First-principles data

1. monoclinic Bi3Sb2Te2 in No. 12: r2SCAN+rVV10 average volume per atom 35 A^3/atom
2. hexagonal La2O2S in P-3m1, temperature: 300: r2SCAN κL,c(300 K) from DFT (r2SCAN) + phonon BTE 8.61 W/(m K) [experiment: thermal conductivity 0.05 W/(cm K) (hexagonal, single crystal)]